First-principles data

* CdGe3C2 (P3m1), at 5 GPa: PET-MAD-S 1.6 (machine-learned potential) average volume per atom 16.0 Å³/atom
* Fe2Sb (P4/nmm): PBEsol average volume per atom 15.0 Å³/atom
* Hg5S2Se3 (I-4m2): PBEsol single-crystal elastic constant C44 21.59 GPa, νH 0.378, longitudinal sound velocity vl (polycrystalline) 3.063 km s⁻¹, polycrystalline transverse sound velocity 1.356 km s⁻¹, θD^el 151.1 K
* As2CdZn2 (R-3m): LDA average volume per atom 18.7 Å³/atom
* Al9TaTi2 (Fmmm): PBEsol θD^el 611.8 K
* AsCu2 (Fm-3m), on the lattice of Rh2As: r2SCAN mean NN distance 2.464 Å, avg. NN distance at the Cu site (4 neighbors) 2.464 Å
* LiPd2Y6Zn3 (I4mm): MACE-MPA-0 (machine-learned potential) lowest Γ-point phonon frequency excluding acoustic modes (imaginary reported as negative) 54.85 1/cm
* AsCa4OSb (I4mm): PBEsol (remark: doubtful) ε(0) 20.6
* ordered Mg0.25Cd0.75S0.5Te0.5 (Fmm2): LDA average volume per atom 28.3 Å³/atom
* B3Ca5FO9 (Cm), +1.5% uniaxial strain along [010], other dimensions held: PBEsol total energy per atom referenced to zero strain 1.349 meV per atom, uniaxial stress (+ tensile, − compressive) 2.292 GPa
* ordered CsGaBr0.5Cl2.5 (P1), +2% biaxial strain in the (001) plane: PBEsol maximum first-shell bond length around cesium 3.950 Å, out-of-plane strain normal to (001) -0.666 %
* Sc2Se7Si2 (C2/m): r2SCAN density ρ 4.036 g/cm3, mean NN distance 2.336 Å, lattice parameter a 8.828 Å, lattice parameter b 10.94 Å, unit-cell edge length c 6.103 Å, β (conventional cell) 102.8 °
* AgMgZr4 (P4/mmm), on the lattice of MgZr4Cu: HSE06 DOS within ~0.2 eV of EF 0.532 states/eV per atom
* AlBaCuSi2 (I-4m2), -0.8% uniaxial strain along [001]: r2SCAN (remark: without LO-TO splitting) ω_max(Γ) 352 1/cm
* NbMoSSe3 (P3m1): HSE06+D3(BJ) calculated band gap 0.00 eV
* cubic TiS2 (Fd-3m), +6.75% shear strain between [110] and [001]: PBEsol lowest Γ-point phonon frequency excluding acoustic modes (imaginary reported as negative) 47.08 1/cm
* RuGa2 (Fddd), +2.25% biaxial strain in the (001) plane: WC calculated lowest direct band-gap energy E_dir 1.030 eV
* AgNaS (P4/nmm): PET-OMAD-S (machine-learned potential) single-crystal elastic constant C44 19.19 GPa, νH 0.296, longitudinal sound velocity vl (polycrystalline) 3.984 km s⁻¹, polycrystalline transverse sound velocity 2.145 km s⁻¹, θD^el 266.4 K
* trifluorosilane (Cmc2_1), at 4.5 GPa: SevenNet-0+D3(BJ) (machine-learned potential) average volume per atom 10.3 Å³/atom
* Br2F2K2Ni (C2/m): r2SCAN (remark: doubtful) electron effective mass 2.66 m₀
* YVS4 (I41/amd): PET-OMAD-S (machine-learned potential) Hill shear modulus 17.53 GPa, VRH Young's modulus 47.74 GPa, single-crystal elastic constant C11 100.7 GPa, single-crystal elastic constant C12 21.82 GPa, single-crystal elastic constant C13 39.76 GPa, single-crystal elastic constant C33 119.6 GPa
* BaMnWO6 (P312), -2% uniaxial strain along [11-20]: r2SCAN maximum site-projected spin moment 2.637 μ_B, total energy per atom referenced to zero strain 2.591 meV per atom, uniaxial stress (+ tensile, − compressive) -2.823 GPa
* VF5 (P4/n): HSE06+D3 (remark: doubtful: two programs disagree under rVV10) lowest Γ-point phonon frequency excluding acoustic modes (imaginary reported as negative) 10.80 1/cm
* CGa2Mn2Y (P4/mmm): HISS (remark: without LO-TO splitting) ω_max(Γ) 533 1/cm